DFT results

formula, theory, remark, result
tetragonal FePt(100) deposited on hexagonal CuAlO2(10-10), r²SCAN+rVV10, this method failed a lab check: work of separation, work of separation (WoS) 1.14 J/m^2
cubic FeSi(110) deposited on hexagonal BN(0001), r²SCAN+rVV10, -, work of separation (WoS) 0.366 J/m^2; shortest nearest-neighbour distance across the interface 3.18 Å; interface dipole Δ 0.591 eV
"PbZr0.75Sn0.25O3/KTaO3 heterojunction, coherently strained to (001)-oriented LaScO3", a dielectric-dependent hybrid + spin-orbit coupling, this method failed a lab check: barrier for electrons, conduction band offset ΔE_c (positive if lower in the first layer) -0.570 eV
"R-3m Bi3Se4(0001) on Im-3m Ta(100), fit 4", r²SCAN+rVV10, -, work of separation (WoS) 3.33 J/m^2; shortest nearest-neighbour distance across the interface 2.53 Å; work function difference (film minus the substrate) 0.860 eV
film of orthorhombic Pd3Te2(021) on orthorhombic Li2PdO2(001), r²SCAN+rVV10 with HSE06 band edges, this method failed a lab check: a barrier's change between two metals on one substrate, barrier height Φ_Bn 1.65 eV; barrier height Φ_Bp 1.60 eV
tetragonal CuGaTe2(110) deposited on cubic FeSi(110), r²SCAN+rVV10 with HSE06 band edges, -, valence band offset ΔE_v (positive if lower in the substrate) 0.0630 eV; conduction band offset ΔE_c (positive if lower in the substrate) -0.193 eV
PtTeSe/PdSe2 bilayer, r²SCAN+rVV10 with HSE06 band edges, -, conduction band offset ΔE_c (positive if lower in the bottom layer) -0.703 eV
P4/nmm CuMnAs(001) on F-43m AlP(100), r²SCAN+rVV10 with HSE06 band edges, this method failed a lab check: a barrier's change between two metals on one substrate, barrier height Φ_Bn 0.912 eV; barrier height Φ_Bp 1.35 eV
hexagonal ZnO(10-10) deposited on 4H SiC(11-20), r²SCAN+rVV10 with HSE06 band edges, -, valence band offset ΔE_v (positive if lower in the substrate) -1.78 eV; conduction band offset ΔE_c (positive if lower in the substrate) -2.40 eV
cubic GaP(110) deposited on tetragonal CuGaS2(110), r²SCAN+rVV10 with HSE06 band edges, -, valence band offset ΔE_v (positive if lower in the substrate) 0.274 eV; conduction band offset ΔE_c (positive if lower in the substrate) 0.303 eV
"In0.1875Al0.6875Ga0.125N/GaN heterojunction, coherently strained to (10−10)-oriented GaN", HSE06 + spin-orbit coupling, this method failed a lab check: barrier for holes, valence band offset ΔE_v (positive if lower in the second layer) -0.333 eV
"orthorhombic AlGaN2(010) [wurtzite (10-10)] deposited on tetragonal PtS(112), coincidence cell 2", r²SCAN+rVV10 with HSE06 band edges, -, valence band offset ΔE_v (positive if lower in the substrate) -1.44 eV; conduction band offset ΔE_c (positive if lower in the substrate) 1.38 eV
"InGaAs (In fraction 0.125)/InAlP (In fraction 0.6875) heterojunction, coherently strained to (001)-oriented GaAs", HSE06 + spin-orbit coupling, -, conduction band offset ΔE_c (positive if lower in the first layer) 0.444 eV; valence band offset ΔE_v (positive if lower in the second layer) 0.603 eV; computed energy gap of the first layer 1.09 eV; computed energy gap of the second layer 2.14 eV
"MAX-phase Ti2AlN(0001) deposited on C49 ZrSi2(010), coincidence cell 2", r²SCAN+rVV10, -, work of separation (WoS) 5.59 J/m^2; shortest nearest-neighbour distance across the interface 2.57 Å; work function difference (film minus the substrate) -0.568 eV
Zr–CdS(0001) interface, r2SCAN, -, interfacial energy -1.98 J/m^2
Pt2Ge on In2AsP(001), r²SCAN with HSE06 band edges, this method failed a lab check: a barrier's change between two contacts on one III–V crystal; this method failed a lab check: a barrier's change between two nitrides or other such compounds on Si or Ge, barrier height Φ_Bn 0.254 eV; barrier height Φ_Bp 0.497 eV